Calculated properties

We ran r²SCAN on ScTa3N4 (Pm-3m, #221) and found that its bulk modulus is 323 GPa.
When FeCoSi (Pnma, #62) is calculated with r²SCAN, the density is 7.17 g/cm³, the energy above competing phases is 128 meV/atom, the cohesive energy is 4.95 eV/atom and the states at Fermi level is 0.64 per eV per atom.